Simulation summary

Q: What does HSE06 (partly with r²SCAN force constants) + T-matrix and Boltzmann transport give for an As$_\text{Ga}$ center in α-Ga$_{2}$O$_{3}$ (space group R-3c) (neutral, 1e20 defects/cm³, averaged over directions) (remark: the same calculation in r2SCAN missed its lab check; may not be converged in the phonon mesh)?
A: The lattice thermal conductivity at 300 K with defect scattering from the mass difference only is 14.7 W/(m·K) and the LTC at 300 K with the defect modelled solely by changes in interatomic force constants is 12.4 W/(m·K).

Q: What does B2GP-PLYP-D3(BJ)//ωB97X-D3(BJ) give for the gas-phase dissociative ionization e⁻ + AlCl(NHtBu) → AlCl⁺ + NHtBu + 2 e⁻ (remark: not checked against measurements)?
A: The thermochemical onset at 0 K is 11.42 eV.

Q: What does PBEsol ΔSCF on r²SCAN+rVV10 geometries give for a C atom (bonded to 3 H and Ga; one of 3 alike) of intact adsorbed GaMe3 on Si(100)-p(2×2) (clean, buckled dimers) (coverage 0.85 per nm²) (remark: its lab check passed, but had no case like this; at best metastable, as a reacted form is lower)?
A: The C 1s core ionization energy (relative to the vacuum level of the surface with no adsorbate, calibrated using one experimental peak) is 287.44 eV.

Task: estimate the r²SCAN + transition-state theory result for O vacancy in low-density a-InGaZnO$_{4}$ (density 4.75 g/cm³) (168-atom sample no. 5) (remark: a learned potential made the glass; not checked against measurements; corrected for the glass's own relaxation).
Answer: log10 defect diffusivity (cm²/s), 100 °C, E$_{F}$ at conduction band minimum, trapping at q = 0 -19.6, log10 defect diffusivity (cm²/s), 200 °C, E$_{F}$ at conduction band minimum, trapping at q = 0 -15.6, log10 defect diffusivity (cm²/s), 300 °C, E$_{F}$ at conduction band minimum, trapping at q = 0 -13.1 and log10 defect diffusivity (cm²/s), 400 °C, E$_{F}$ at conduction band minimum, trapping at q = 0 -11.3

Task: estimate the DFT-r2SCAN result for a Ga atom (bonded to 5 O; to 4 O without the defect; 4.00 Å from the defect) at an O vacancy (charge +2; the missing O was bonded to 1 In and 3 Zn; nearest metals In at 1.6 Å, Zn at 2.5 Å, Zn at 2.5 Å, Zn at 2.7 Å and Ga at 3.0 Å) in amorphous 1:1:4 indium-gallium-zinc oxide (remark: such values missed their lab check; a learned potential made the glass).
Answer: ⁷¹Ga NMR quadrupolar coupling parameter C_Q 13.5 MHz and η (EFG) 0.22

Task: estimate the a collision-limit estimate on CCSD(T)//PBE0-D3(BJ) with Lindemann falloff result for the gas-phase reaction SiCl3N(CH3)2 → SiCl3NCH3 + CH3 (remark: not checked against measurements).
Answer: lg(k$_{upper}$ / s⁻¹) at 300 °C, 100 Pa of N$_{2}$ -13.7

Q: What does HSE06 on r²SCAN geometries give for an extra Ru atom in amorphous Zn2SiO4 (charge -1, Fermi level at mid-gap, mean over cells' lowest sites) (remark: not checked against measurements; a learned potential made the glass; charge or spin leaves the guest in some cells; an electronic state is unsure)?
A: The dissolution energy with respect to a free Ru atom is -0.29 eV.

Task: estimate the transition-state theory on r²SCAN+rVV10 result for the reaction AlMe2(OiPr) → AlC4H10O* + CH3* (AlMe2(OiPr) = isopropoxodimethylaluminium) at a full inhibitor layer of bis(dimethylamino)dimethylsilane (bound by SiMe2(NMe2)2 → SiC4H12N* + C2H6N*; 1.3 per nm²), less one molecule per cell, on bare W(110) (1.48 nm² cell, gas at 10 Pa) (remark: not checked against measurements; with estimated vibrations).
Answer: log10 of the attempt frequency for reaction from the adsorbed state in s⁻¹ at 250 °C 13.1 and common logarithm of the forward reaction rate coefficient (per second, from the adsorbed state) at 250 °C 12.0

Q: What does DFT-PBEsol give for HfN (hafnium nitride) (space group Fm-3m) (in tension along [100], other stresses relaxed) (remark: not checked against measurements; in r2SCAN an instability sets in before the peak)?
A: The critical engineering strain ε$_{c}$ at peak tensile stress is 10 %.

Q: What does PBEsol on HSE06 geometries give for interstitial Fe in alpha-quartz SiO2 (space group P3221) (charge +1, spin 3/2, about C2 symmetry, nucleus: Si with 4 O at 1.59 to 1.64 Å, 2.73 Å from the atom with the most spin) (remark: the isotropic part lacks core polarization)?
A: The ²⁹Si isotropic hyperfine coupling constant is 2.96 MHz and the ²⁹Si anisotropic hyperfine parameter b (with A∥ = a + 2b) is -0.72 MHz.

Q: What does r²SCAN-D4//PBE0-D3(BJ) give for the gas-phase reaction Mg(OiPr)2 + NH3 → Mg(NH2)(OiPr) + iPrOH (remark: not checked against measurements; the saddle lies below the separated products; the reactants first form a complex; the barrier from the reactants' complex may be much higher)?
A: The one-step barrier height in enthalpy at 298 K with respect to the free reactants is -45.9 kJ mol⁻¹.

Q: What does transition-state theory on rev-vdW-DF2//r²SCAN+rVV10 give for the reaction [C4H4N]* + Ru(tmm)(CO)3 → [C4H4N]Ru(tmm)(CO)2* + CO (Ru(tmm)(CO)3 = tricarbonyl(trimethylenemethane)ruthenium) at a full inhibitor layer of pyrrole (bound by pyrrole → C4H4N* + ½ H2; 3.9 per nm²), less one molecule per cell, on bare TiN(100) slab (1.78 nm² cell, gas at 10 Pa) (remark: not checked against measurements; an unconfirmed saddle; with estimated vibrations)?
A: The log10 of the net rate per site in s⁻¹ at 150 °C, ignoring competing reactions is -10.8, the log10 of the net rate per site in s⁻¹ at 250 °C, ignoring competing reactions is -8.8 and the log10 of the net rate per site in s⁻¹ at 350 °C, ignoring competing reactions is -7.5.

Task: estimate the r²SCAN+rVV10 with HSE06 band edges result for a Cr$_\text{i}$ center in AlSb (aluminum antimonide) (space group F-43m) (remark: a lower state may be missing; a charge may not be stable; a further charge may be stable).
Answer: highest stable defect charge state 2 e

Q: What does r²SCAN+rVV10//rev-vdW-DF2 give for adsorbed CH$_{3}$NH on Ru(0001) (remark: the same calculation in rev-vdW-DF2 missed its lab check)?
A: The energy of formation from CH$_{4}$(g), NH$_{3}$(g) and H$_{2}$(g) is 0.10 eV.

Q: What does HSE06-D3(BJ)//r²SCAN+rVV10 give for a neutral Ga atom on Al's site in clean AlN (10-10) (1.23 nm² cell) (remark: r2SCAN+rVV10 missed its lab check)?
A: The ΔE$_{seg}$ from layer 6 to the surface layer, negative when the atom prefers the surface layer is -0.36 eV, the energy change on moving the atom from the sixth layer to the second layer is 0.08 eV, the segregation energy from the 6th to the 3rd atomic layer, negative if favorable is -0.03 eV and the segregation energy from layer 6 to layer 4, negative if favorable is -0.01 eV.

Q: What does CCSD(T)//ωB97X-D3(BJ) give for the gas-phase dissociative electron attachment e⁻ + (SiMeCl2)2 → CH3SiCl2SiCl2CH2 + H⁻ (parent molecule: 1,1,2,2-tetrachloro-1,2-dimethyldisilane) (remark: not checked against measurements)?
A: The thermochemical onset at 0 K is 3.61 eV.

Q: What does HISS give for a Be$_\text{C}$ center in diamond (C) (net spin 1 μB at charge -1 and 0 μB at charge -2)?
A: The total mass-weighted distortion ΔQ (-1/-2) is 0.49 amu^½ Å and the largest atom displacement on changing charge state, -1/-2 is 0.11 Å.

Q: What does PBEsol ΔSCF on r²SCAN+rVV10 geometries give for a surface Mo atom (bonded to 2 O and 10 Mo, and to O of the adsorbate; 1.1 Å below the adsorbate-free surface's top heavy atom) beside intact adsorbed CoCp(CO)2 on O(2×1)/Mo(110) with threefold-hollow adsorption at θ_O = 0.5 (coverage 0.89 per nm²) (remark: its lab check passed, but had no case like this)?
A: The Mo 3d5/2 XPS peak position on a Fermi-referenced binding-energy scale calibrated with one measured line is 228.31 eV and the XPS chemical shift of Mo 3d5/2 from the substrate component is 0.41 eV.

Task: estimate the rev-vdW-DF2 on r²SCAN+rVV10 geometries result for single Pt atom on unsupported 1H-phase MoSe$_{2}$ monolayer with one substitutional O at an upper-face Se site (remark: not checked against measurements).
Answer: crossing barrier from the upper face to the lower face, with the landed adatom as initial state 2.07 eV and permeation barrier through the sheet from the lower side, relative to the adsorption site where the atom lands 2.34 eV

Task: estimate the rev-vdW-DF2 result for Ta-for-B substitution in a suspended h-BN monolayer (remark: depends on the cell's size; a lower bound, as the guest's own compounds aren't counted; not checked against measurements).
Answer: neutral defect formation energy (B-rich, Ta from bcc Ta) 6.52 eV and neutral defect formation energy (N-rich, Ta from bcc Ta) 3.97 eV

Task: estimate the harmonic transition-state theory on optB88-vdW//rev-vdW-DF2 result for the reaction Cu(acac)2* → Cu(CH3C(O)CHC(CH2)O)(acac)* + H* on Al-terminated θ-CuAl2(001) precovered with 3.8 CH3 per nm² (1.83 nm² cell, acac: acetylacetonate) (remark: the same calculation in rev-vdW-DF2 missed its lab check on clean surfaces' barriers; the surface itself rearranges; it may split as it lands; the search may have missed a lower arrangement of the layer; may be too fast, as any rise to the separated fragments isn't counted).
Answer: lg(k$_{fwd}$/s⁻¹) at 200 °C 3.8, lg(k$_{fwd}$/s⁻¹) at 300 °C 5.3 and lg(k$_{fwd}$/s⁻¹) at 400 °C 6.3

Task: estimate the DFT-HSE06 result for Re_W–H_ad defect pair in a free-standing trigonal-prismatic (2H) WSe$_{2}$ monolayer.
Answer: favored charge state with the Fermi energy at the gap centre 0.00 e, most positive thermodynamically stable charge 1 e and most negative stable charge state 0.00 e

Task: estimate the HSE06 at r²SCAN's lattice result for the V$_\text{O}$–H$_\text{i}$ center in sapphire (Al$_{2}$O$_{3}$) (charge -1, C1 symmetry, local vibrational mode: the highest of 3, mainly a stretch of Al-H) (remark: rough, as the stretch pulls hard on its neighbours).
Answer: harmonic vibrational frequency 2236 cm-1

Task: estimate the ωB97M-V//PBE0-D3(BJ) result for the gas-phase reaction SiF3CH3 → CH3F + SiF2 (remark: this method missed its lab check on main-group barriers).
Answer: enthalpy of activation at 298 K for a single step 500.9 kJ mol⁻¹

Q: What does r²SCAN with semicore states give for an O atom (bonded to 2 Ga and 1 Zn at 1.80 to 1.98 Å) in amorphous 4:2:3 indium-gallium-zinc oxide (defect-free, quenched sample 3) (remark: such values missed their lab check; a learned potential made the glass)?
A: The ¹⁷O C_Q is 5.42 MHz.

Q: What does transition-state theory on optB88-vdW//r²SCAN+rVV10 give for the reaction O-H* + HfCp2Me2 → O-Hf(C5H5)Me2* + CpH (HfCp2Me2 = bis(cyclopentadienyl)dimethylhafnium) on β-Si3N4(0001) with 6.0 OH and 6.0 NH per nm² (1.50 nm² cell, gas at 10 Pa) (remark: r2SCAN+rVV10 missed its lab check on sticking probabilities; the slab has a lower form; with estimated vibrations)?
A: The common logarithm of the forward reaction rate coefficient (per second, from the adsorbed state) at 250 °C is -2.5.

Task: estimate the B3LYP-D4/C-PCM result for the second intermediate in the aqueous cleavage of the Si-N bond of SiH(NH2)2-NHSiH3 (a cluster model of hydrogen-rich nitride or polysilazane) by HF (3 further explicit waters, etchant at 1 mol/L, associative path; at this point: adduct).
Answer: internuclear distance of the scissile Si–N bond to the leaving group 1.719 Å, internuclear separation R(Si–F) of the new bond 1.713 Å and new bond–leaving group bond angle 92 °

Q: What does DFT (LDA) give for gallium-doped wurtzite AlN (83.3% of cation sites) (stress-free, one quasi-random Ga40Al8N48 cell)?
A: The a is 3.141 Å and the c-axis lattice parameter is 5.113 Å.

Task: estimate the ωB97M-V//ωB97X-D3(BJ) result for gaseous Se(NMe2)(OH) (name: (dimethylamido)(hydroxo)selenium) (remark: not checked against measurements).
Answer: vertical ionization potential 8.67 eV, adiabatic IE 7.76 eV, adiabatic electron affinity (AEA) 0.21 eV and vertical photodetachment energy of the anion 2.00 eV

Q: What does DFT-HSE06 give for an O vacancy near the interface of amorphous Al2O3 on bixbyite In2O3(001) (0.1 Å into the amorphous Al2O3 from interface 1, total charge +2, reaction: H in the O vacancy + H on a nearby anion → the vacancy + H2) (remark: one path at one site in one model; an end point may not be fully relaxed; may include a change elsewhere in the stack; the path dips below its end; the reactants have a lower arrangement; not checked against measurements)?
A: The reaction energy ΔE$_{r}$ (E$_{FS}$ − E$_{IS}$) is -0.15 eV.

Q: What does unimolecular rate theory on CCSD(T)//PBE0-D3(BJ) give for gaseous PtO2 (10 Pa in 100 Pa of N2) (remark: the same calculation in ωB97M-V missed its lab check on main-group rates)?
A: The log10 of the total first-order rate constant for one-step unimolecular decomposition, in s⁻¹, at 100 °C is -45.4, the log10 of the total first-order rate constant for one-step unimolecular decomposition, in s⁻¹, at 200 °C is -33.6, the log10 of the total first-order rate constant for one-step unimolecular decomposition, in s⁻¹, at 300 °C is -25.9 and the log10 of the total first-order rate constant for one-step unimolecular decomposition, in s⁻¹, at 400 °C is -20.6.

Q: What does RPBE ΔSCF on r²SCAN+rVV10 geometries give for a surface Ru atom (bonded to 2 H, 6 Al and 4 Ru; 0.1 Å above the adsorbate-free surface's top heavy atom; one of 3 alike) beside reacted trisilylamine (split into H4NSi3 (on Al and Ru) and 5 × H (on Ru)) on clean (110) surface of RuAl (coverage 1.00 per nm²) (remark: its lab check passed, but had no case like this; its calibration, in a metal, may not carry over; other products may be lower)?
A: The Ru 3d5/2 XPS peak position on a Fermi-referenced binding-energy scale calibrated with one measured line is 278.75 eV.